Computed values

Crystal & Space group & Functional & Result \\
\hline
AgHg2GaS4 & I-42m & r2SCAN+rVV10, for its lowest face & surface energy γ 0.31 J m-2; ionisation potential (IP) of the facet 5.70 eV \\
Gd2TiO5 & Pnma & r2SCAN, for its lowest face & surface energy γ 0.87 J m-2; ionisation potential (IP) of the facet 6.41 eV \\
Zr3ZnO & Cmcm & r2SCAN, for its lowest face & surface energy γ 1.60 J m-2; work function Φ 3.51 eV \\
LaRu2Ge2 & I4/mmm & r2SCAN, for its lowest face & surface energy γ 1.15 J m-2; work function Φ 2.25 eV \\
Sc3As2Se & Immm & r2SCAN+rVV10, for its lowest face & surface energy γ 0.84 J m-2; work function Φ 3.44 eV \\
CrCoB3 & Cmcm & r2SCAN, for its lowest face & surface energy γ 2.12 J m-2; work function Φ 5.09 eV \\
Ni5O6 & C2/m & r2SCAN+U, for its lowest face & surface energy γ 0.91 J m-2; ionisation potential (IP) of the facet 5.58 eV \\
V4SiC2 & Cmcm & r2SCAN, for its lowest face & surface energy γ 2.00 J m-2; work function Φ 4.47 eV \\
ScTaGe & P4/nmm & r2SCAN+rVV10, for its lowest face & surface energy γ 1.31 J m-2; work function Φ 2.69 eV \\
MgTi5N6 & C2/m & r2SCAN, for its lowest face & surface energy γ 1.44 J m-2; work function Φ 2.65 eV \\
Mn13Al4Ge2Sb2O28 & C2/m & r2SCAN+U, for its lowest face & surface energy γ 0.39 J m-2; ionisation potential (IP) of the facet 5.34 eV \\
MgHf4N5 & I4/m & PBEsol, for its lowest face & surface energy γ 1.66 J m-2; work function Φ 2.23 eV \\
ScHfSn & P4/nmm & r2SCAN, for its lowest face & surface energy γ 0.79 J m-2; work function Φ 3.55 eV \\
ZnWO4 & P2/c & r2SCAN+U+rVV10, for its lowest face & surface energy γ 0.69 J m-2; ionisation potential (IP) of the facet 7.43 eV \\
Ta3AlB8 & P6/mmm & r2SCAN, for its lowest face & surface energy γ 1.13 J m-2; work function Φ 4.70 eV \\
BiSc4Se3 & Pmmm & r2SCAN+rVV10, for its lowest face & surface energy γ 0.54 J m-2; work function Φ 3.23 eV \\
Ge7Si & P-43m & r2SCAN+rVV10, for its lowest face & surface energy γ 1.22 J m-2 \\
Zr2CuSb3 & P-4m2 & r2SCAN, for its lowest face & surface energy γ 0.68 J m-2; work function Φ 4.66 eV \\
KCuF4 & I4/mcm & r2SCAN+U, for its lowest face & surface energy γ 0.23 J m-2; ionisation potential (IP) of the facet 8.78 eV \\
Ba3Nb5O15 & P4/mbm & r2SCAN+rVV10, for its lowest face & surface energy γ 1.23 J m-2; work function Φ 2.64 eV \\
Zr3Bi2Te & Cmcm & r2SCAN+rVV10, for its lowest face & surface energy γ 0.83 J m-2; work function Φ 3.98 eV \\
YMoN2 & Pnma & r2SCAN, for its lowest face & surface energy γ 1.78 J m-2; work function Φ 3.77 eV \\
Dy4S3Br & P6_3/mmc & r2SCAN, for its lowest face & surface energy γ 0.11 J m-2; work function Φ 3.75 eV \\
Ba2WO5 & Pnma & r2SCAN, for its lowest face & surface energy γ 0.48 J m-2; ionisation potential (IP) of the facet 3.92 eV \\